| compound | space group | functional | density of states within about 0.4 eV of the Fermi level [states/eV per atom] |
|---|---|---|---|
| Hf2Ta4NbC7 | I4mm, #107 | vdW-DF-cx | 0.294 |